We ran DFT (PBEsol) on ZnAlBO4 in Pnma, no. 62 and found that its bulk modulus is 186 GPa.

We ran DFT (r2SCAN) on the (110) surface plane of chalcopyrite ZnSiN2 and found that its surface energy is 2.3 J/m2.

We ran r2SCAN with the gap of HSE06, with independent particles on CaSb2O4 in C2/m (gap: HSE06, wavelength: 193, period: 100, width: 30, height: 150) and found that its film's refractive index n at 193 nm is 2.20 and its film's extinction coefficient k at 193 nm is 0.99.

We ran r2SCAN+U, quasi-harmonic to first order on ZnBeFe2Si2O8 in R3 and found that its mean linear thermal expansion at 300 K by r2SCAN+U is 1.5 10⁻⁶/K, its mean linear thermal expansion from 300 to 1000 K by r2SCAN+U is 3.2 10⁻⁶/K, its mean Grüneisen parameter at 300 K by r2SCAN+U is 0.26 and its thermal pressure coefficient at 300 K by r2SCAN+U is 0.61 MPa/K.

We ran DFT (r2SCAN) on Sc18O4N13H in P4/mmm, no. 123 and found that its contrast of the reflectance between polarisations at 555 nm is 2 points.

We ran DFT (r2SCAN) on Zn3Sn in Fm-3m, no. 225 and found that its formation energy is 0.3 eV/atom.

We ran DFT (r2SCAN) on the (10-11) surface of W5B4C3 in R3m and found that its surface energy is 3.4 J/m2.

When LiSi3As3 in C2/m, no. 12 is calculated with r2SCAN+rVV10, the volume is 23 Å³/atom.

When LuTiN2 in P4/nmm, no. 129 is calculated with r2SCAN+rVV10, from the optical spectrum, the plasma energy of the free electrons is 3.95 eV.

We ran r2SCAN+rVV10 on LiCuAsP3 in P-1, no. 2 (temperature: 300) and found that its lattice thermal conductivity in its best direction at 300 K by the Boltzmann equation in r2SCAN is 8.59 W/(m K), its mean lattice thermal conductivity with one isotope of each element at 300 K by the Boltzmann equation in r2SCAN is 6.72 W/(m K), its share of the heat-carrying phonons' scattering that is by four-phonon collisions at 300 K by the Boltzmann equation in r2SCAN is 7.2 %, its free path beyond which half of the heat is carried at 300 K by the Boltzmann equation in r2SCAN is 101.6 nm, its lattice thermal conductivity along a at 300 K by the Boltzmann equation in r2SCAN is 6.46 W/(m K) and its lattice thermal conductivity along b at 300 K by the Boltzmann equation in r2SCAN is 7.14 W/(m K).

We ran DFT (r2SCAN) on ScCoH6 in R-3m, no. 166 and found that its net magnetic moment is 0.0 μB/atom.

In the lab, ZrCu (amorphous) shows a bulk modulus of 121.5 GPa (ultrasonic velocity). We ran r2SCAN, Reuss's bound at 300 K on ZrCu in P4/nmm, no. 129 and found that its Reuss bulk modulus at 300 K by r2SCAN is 117.4 GPa.

We ran DFT (r2SCAN) on Co3RhSn3Ge3Te6 in R-3, no. 148 and found that its bulk modulus is 83 GPa.

When LiBa2Mg2Ga5N8 in Pm, no. 6 is calculated with DFT (r2SCAN), the volume is 13 Å³/atom.

When the (212) surface plane of LiCdIn2 in P4/mmm, no. 123 is calculated with DFT (r2SCAN), the work function is 3.9 eV.

When CuSiTe3 in P-31m, no. 162 is calculated with rev-vdW-DF2, the volume is 26 Å³/atom.

When PtSi2S6 in P-31m, no. 162 is calculated with r2SCAN+rVV10, the volume is 19 Å³/atom.

We ran r2SCAN, from the optical spectrum on Cd3Ni2InO6 in C2/m, no. 12 and found that its plasma energy of the free electrons is 2.55 eV.

We ran r2SCAN+rVV10 on InGe3Te in P63mc and found that its volume is 28 Å³/atom.

When K4Sr28Sn11Bi28 in P-4, no. 81 is calculated with r2SCAN+rVV10, the formation energy is -0.8 eV/atom.

We ran r2SCAN+rVV10 on the (221) surface plane of TiWO4 in C2/m, no. 12 (remark: perhaps lowered by a distortion) and found that its surface energy is 1.8 J/m2.

When TiCuAl4 in I4/mmm is calculated with DFT (PBEsol), the density is 4.16 g/cm³, the energy above competing phases is 29 meV/atom and the states at Fermi level is 0.42 per eV per atom.

When ScAl2N3 in Cmc2_1, no. 36 is calculated with the RPA on the rivals' mixture (on r2SCAN's orbitals), the energy above the rivals' mixture by the RPA is 141 meV per atom.

We ran DFT (r2SCAN) on Lu5TiPt6 in Amm2, no. 38 and found that its shear modulus is 37 GPa and its Young's modulus is 100 GPa.